First-principles data

Within MACE-MPA-0 (machine-learned potential), HfZr$_2$N (space group Cmc2$_1$) is found to have a B$_0$ of 138 GPa.
Within PET-MAD-S 1.6 (machine-learned potential), Rb$_2$WClBr$_5$ (space group I4mm) is found to have a B$_0$ of 14 GPa.